Relaxed structures from a DFT study of AlH(CH3) adsorbed on Al-terminated γ-TiAl(110) precovered with 17.5 Al per nm²

They can include metastable forms and reference structures, such as a clean host or a free molecule. Learned potentials proposed many of the starting structures, and made any amorphous part.

A slab (Al73CH4Ti36), relaxed in rev-vdW-DF2 with the first 48 atoms held:
114
Lattice="12.1905 0 0 -4.0635 11.2331 0 0 0 27.5" pbc="T T F"
Al 0 1.404 6
Al 4.064 1.404 6
Al 8.127 1.404 6
Al 0 4.212 6
Al 4.064 4.212 6
Al 8.127 4.212 6
Al 0 7.021 6
Al 4.064 7.021 6
Al 8.127 7.021 6
Al 0 9.829 6
Al 4.064 9.829 6
Al 8.127 9.829 6
Ti 2.032 0 7.404
Ti 6.095 0 7.404
Ti 10.159 0 7.404
Ti 2.032 2.808 7.404
Ti 6.095 2.808 7.404
Ti 10.159 2.808 7.404
Ti -2.032 5.617 7.404
Ti 2.032 5.617 7.404
Ti 6.095 5.617 7.404
Ti -2.032 8.425 7.404
Ti 2.032 8.425 7.404
Ti 6.095 8.425 7.404
Al 0 1.404 8.808
Al 4.064 1.404 8.808
Al 8.127 1.404 8.808
Al 0 4.212 8.808
Al 4.064 4.212 8.808
Al 8.127 4.212 8.808
Al 0 7.021 8.808
Al 4.064 7.021 8.808
Al 8.127 7.021 8.808
Al 0 9.829 8.808
Al 4.064 9.829 8.808
Al 8.127 9.829 8.808
Ti 2.032 0 10.212
Ti 6.095 0 10.212
Ti 10.159 0 10.212
Ti 2.032 2.808 10.212
Ti 6.095 2.808 10.212
Ti 10.159 2.808 10.212
Ti -2.032 5.617 10.212
Ti 2.032 5.617 10.212
Ti 6.095 5.617 10.212
Ti -2.032 8.425 10.212
Ti 2.032 8.425 10.212
Ti 6.095 8.425 10.212
Al 0 1.404 11.614
Al 4.064 1.405 11.618
Al 8.125 1.413 11.645
Al 0.004 4.213 11.618
Al 4.065 4.215 11.616
Al 8.125 4.205 11.646
Al 0 7.02 11.616
Al 4.068 7.022 11.619
Al 8.122 7.006 11.622
Al 0 9.827 11.615
Al 4.066 9.843 11.623
Al 8.124 9.825 11.612
Ti 6.068 0.01 13.029
Ti 10.181 0.01 13.019
Ti 2.037 2.808 12.998
Ti -2.011 5.604 13.02
Ti 2.037 5.623 13.008
Ti 6.079 5.612 13.035
Ti -2.046 8.409 12.995
Ti 2.039 8.433 12.991
Ti 6.098 8.431 13.009
Ti -2.035 11.22 12.982
Ti 6.048 2.809 13.062
Ti 10.207 2.807 13.05
Al 0.025 1.402 14.42
Al 4.035 1.401 14.443
Al 8.124 1.426 14.413
Al 0.018 4.21 14.426
Al 4.043 4.22 14.382
Al 8.127 4.199 14.411
Al -0.002 7.027 14.394
Al 4.068 7.046 14.408
Al 8.125 7.006 14.417
Al -0.005 9.819 14.389
Al 8.126 9.82 14.403
Al 4.064 9.852 14.406
Al 2.044 2.816 15.789
Al 2.027 5.706 15.811
Al -2.038 8.377 15.828
Al 6.1 8.44 15.846
Al 2.03 8.502 15.815
Al -2.032 11.176 15.79
Al 6.087 0.05 15.87
Al 6.036 2.844 15.946
Al 10.217 2.796 15.909
Al 10.156 5.593 15.863
Al 6.112 5.658 15.889
Al 6.09 11.227 15.861
Al 0.091 1.331 17.299
Al 3.958 1.31 17.318
Al 8.132 1.425 17.319
Al 8.134 4.216 17.32
Al 0.082 4.251 17.317
Al 3.919 4.345 17.316
Al 0.008 7.037 17.313
Al 8.136 7.014 17.34
Al 4.059 7.121 17.284
Al -0.018 9.787 17.293
Al 8.144 9.79 17.315
Al 4.062 9.874 17.319
Al 2.123 2.684 18.784
H 2.981 4.243 18.764
C 1.952 2.383 20.727
H 1.537 1.384 20.928
H 2.937 2.454 21.213
H 1.285 3.133 21.181

A slab (Al73CH4Ti36), relaxed in rev-vdW-DF2 with the first 48 atoms held:
114
Lattice="12.1905 0 0 -4.0635 11.2331 0 0 0 27.5" pbc="T T F"
Al 0 1.404 6
Al 4.064 1.404 6
Al 8.127 1.404 6
Al 0 4.212 6
Al 4.064 4.212 6
Al 8.127 4.212 6
Al 0 7.021 6
Al 4.064 7.021 6
Al 8.127 7.021 6
Al 0 9.829 6
Al 4.064 9.829 6
Al 8.127 9.829 6
Ti 2.032 0 7.404
Ti 6.095 0 7.404
Ti 10.159 0 7.404
Ti 2.032 2.808 7.404
Ti 6.095 2.808 7.404
Ti 10.159 2.808 7.404
Ti -2.032 5.617 7.404
Ti 2.032 5.617 7.404
Ti 6.095 5.617 7.404
Ti -2.032 8.425 7.404
Ti 2.032 8.425 7.404
Ti 6.095 8.425 7.404
Al 0 1.404 8.808
Al 4.064 1.404 8.808
Al 8.127 1.404 8.808
Al 0 4.212 8.808
Al 4.064 4.212 8.808
Al 8.127 4.212 8.808
Al 0 7.021 8.808
Al 4.064 7.021 8.808
Al 8.127 7.021 8.808
Al 0 9.829 8.808
Al 4.064 9.829 8.808
Al 8.127 9.829 8.808
Ti 2.032 0 10.212
Ti 6.095 0 10.212
Ti 10.159 0 10.212
Ti 2.032 2.808 10.212
Ti 6.095 2.808 10.212
Ti 10.159 2.808 10.212
Ti -2.032 5.617 10.212
Ti 2.032 5.617 10.212
Ti 6.095 5.617 10.212
Ti -2.032 8.425 10.212
Ti 2.032 8.425 10.212
Ti 6.095 8.425 10.212
Al 0.003 1.418 11.623
Al 4.06 1.4 11.612
Al 8.127 1.402 11.615
Al -0.002 4.221 11.644
Al 4.063 4.212 11.614
Al 8.127 4.213 11.618
Al -0.002 7.013 11.646
Al 4.067 7.021 11.619
Al 8.129 7.023 11.616
Al -0.005 9.814 11.622
Al 4.064 9.828 11.616
Al 8.132 9.83 11.619
Ti 2.034 0.006 13.009
Ti 10.166 0.007 12.991
Ti 2.054 2.818 13.018
Ti 6.091 2.795 12.982
Ti 10.132 2.818 13.029
Ti 6.1 5.615 12.998
Ti -2.047 8.42 13.035
Ti 2.053 8.412 13.021
Ti 6.1 8.43 13.008
Ti 2.018 11.217 12.996
Ti 2.079 5.615 13.05
Ti 10.112 5.617 13.061
Al 0.001 1.426 14.406
Al 4.062 1.394 14.403
Al 8.122 1.393 14.389
Al -0.003 4.234 14.413
Al 4.088 4.21 14.419
Al 8.099 4.209 14.442
Al 0.001 7.007 14.411
Al 4.081 7.018 14.427
Al 8.107 7.027 14.382
Al -0.001 9.814 14.417
Al 4.061 9.835 14.395
Al 8.132 9.853 14.408
Al 2.037 0.014 15.847
Al 10.157 0.074 15.815
Al 6.095 2.75 15.791
Al 6.107 5.622 15.79
Al 6.09 8.512 15.812
Al 2.025 11.184 15.829
Al 2.026 2.801 15.86
Al 10.151 2.856 15.869
Al 2.089 5.603 15.908
Al 10.1 5.65 15.945
Al 2.03 8.401 15.864
Al -2.015 8.465 15.889
Al -0.002 1.448 17.319
Al 4.08 1.364 17.316
Al 8.11 1.361 17.293
Al 4.148 4.136 17.297
Al 8.026 4.118 17.316
Al 0.004 4.231 17.32
Al 0.007 7.024 17.319
Al 4.145 7.058 17.317
Al 7.984 7.151 17.315
Al 0.009 9.822 17.34
Al 4.071 9.844 17.313
Al 8.123 9.928 17.284
Al 6.185 5.491 18.775
H 7.05 7.047 18.766
C 6.006 5.168 20.715
H 5.627 4.153 20.904
H 6.983 5.274 21.212
H 5.307 5.889 21.166

A slab (Al72Ti36), relaxed in rev-vdW-DF2 with the first 48 atoms held:
108
Lattice="12.1905 0 0 -4.0635 11.2331 0 0 0 27.5" pbc="T T F"
Al 0 1.404 6
Al 4.064 1.404 6
Al 8.127 1.404 6
Al 0 4.212 6
Al 4.064 4.212 6
Al 8.127 4.212 6
Al 0 7.021 6
Al 4.064 7.021 6
Al 8.127 7.021 6
Al 0 9.829 6
Al 4.064 9.829 6
Al 8.127 9.829 6
Ti 2.032 0 7.404
Ti 6.095 0 7.404
Ti 10.159 0 7.404
Ti 2.032 2.808 7.404
Ti 6.095 2.808 7.404
Ti 10.159 2.808 7.404
Ti -2.032 5.617 7.404
Ti 2.032 5.617 7.404
Ti 6.095 5.617 7.404
Ti -2.032 8.425 7.404
Ti 2.032 8.425 7.404
Ti 6.095 8.425 7.404
Al 0 1.404 8.808
Al 4.064 1.404 8.808
Al 8.127 1.404 8.808
Al 0 4.212 8.808
Al 4.064 4.212 8.808
Al 8.127 4.212 8.808
Al 0 7.021 8.808
Al 4.064 7.021 8.808
Al 8.127 7.021 8.808
Al 0 9.829 8.808
Al 4.064 9.829 8.808
Al 8.127 9.829 8.808
Ti 2.032 0 10.212
Ti 6.095 0 10.212
Ti 10.159 0 10.212
Ti 2.032 2.808 10.212
Ti 6.095 2.808 10.212
Ti 10.159 2.808 10.212
Ti -2.032 5.617 10.212
Ti 2.032 5.617 10.212
Ti 6.095 5.617 10.212
Ti -2.032 8.425 10.212
Ti 2.032 8.425 10.212
Ti 6.095 8.425 10.212
Al 0 1.404 11.621
Al 4.064 1.404 11.621
Al 8.127 1.404 11.621
Al 0 4.212 11.621
Al 4.064 4.213 11.621
Al 8.127 4.213 11.621
Al 0 7.021 11.621
Al 4.063 7.021 11.621
Al 8.127 7.021 11.621
Al 0 9.828 11.621
Al 4.063 9.828 11.621
Al 8.127 9.829 11.621
Ti 2.033 0 13.011
Ti 6.095 0 13.011
Ti 10.157 -0.001 13.011
Ti 2.032 2.808 13.012
Ti 6.096 2.809 13.013
Ti 10.157 2.807 13.012
Ti -2.032 5.616 13.011
Ti 2.032 5.615 13.011
Ti 6.096 5.618 13.011
Ti -2.031 8.425 13.013
Ti 2.031 8.424 13.013
Ti 6.095 8.425 13.013
Al 0 1.403 14.415
Al 4.064 1.405 14.417
Al 8.126 1.404 14.417
Al 0 4.212 14.416
Al 4.064 4.214 14.416
Al 8.128 4.213 14.416
Al 0 7.021 14.417
Al 4.063 7.022 14.416
Al 8.128 7.02 14.416
Al 0 9.83 14.417
Al 4.062 9.83 14.417
Al 8.128 9.829 14.416
Al 6.096 0.01 15.858
Al 2.032 2.81 15.859
Al 6.097 2.816 15.861
Al 10.158 2.803 15.86
Al 2.032 5.622 15.856
Al 6.095 5.62 15.858
Al 10.158 5.61 15.857
Al -2.032 8.419 15.86
Al 2.032 8.434 15.86
Al 6.095 8.425 15.86
Al -2.032 11.231 15.856
Al 6.095 11.231 15.857
Al 0.001 1.402 17.325
Al 4.063 1.404 17.326
Al 8.127 1.403 17.328
Al 0 4.212 17.326
Al 4.062 4.214 17.327
Al 8.128 4.213 17.327
Al 0.001 7.02 17.327
Al 4.063 7.021 17.327
Al 8.127 7.02 17.328
Al -0.001 9.83 17.327
Al 4.063 9.83 17.328
Al 8.128 9.828 17.327
